| formula | symmetry | system | theory | C self-force constant along the softest principal axis [eV/Å²] | on-site IFC of C (intermediate axis) [eV/Å²] | maximum principal value of the onsite force-constant tensor Φii of the carbon atom [eV/Å²] |
|---|---|---|---|---|---|---|
| BN | F-43m | C on B's site, neutral, 1 unpaired electron | HSE06 | 20.1 | 47.7 | 47.7 |